TiNb6N7 (R-3m) by PBEsol -> volume 10.3 Å³/atom